DFT results

Task: estimate the r2SCAN meta-GGA result for ZnAl2B2ON4 (space group P21).
Answer: density 3.72 g/cm³, energy above competing phases 131 meV/atom and cohesive energy 5.73 eV/atom

Q: What does r²SCAN+rVV10 give for Bi$_2$YSbTe$_6$ (space group #10)?
A: The density is 6.69 g/cm³ and the cohesive energy is 3.30 eV/atom.